Simulation summary

We ran PET-OMAD-S (machine-learned potential) on Bi1 Cs1 S1 Se1 (Cm, #8) and found that its isotropic aggregate V_S is 1.708 km/s and its θ_D from elastic constants is 179.7 K. We ran r²SCAN on ordered In0.2Al0.8P (I-4, #82) and found that its isotropic aggregate V_S is 4.059 km/s and its θ_D from elastic constants is 484.2 K. When As1 Ba2 I1 Se2 Sr2 (P2/m, #10) is calculated with rev-vdW-DF2, the isotropic aggregate V_S is 2.157 km/s and the θ_D from elastic constants is 214.8 K. When CuAgAl2Br8 (C2) is calculated with PBEsol (remark: doubtful: it relaxed to a cell whose proportions differ from the given one's by over 8%), the isotropic aggregate V_S is 1.112 km/s and the θ_D from elastic constants is 117.6 K.